ScIn2N3 (space group Cmc21)
functional: DFT-PBE
m_e*: 0.36 m₀

Mg3CdO4 (space group P-43m)
functional: DFT (LDA)
m_e*: 0.26 m₀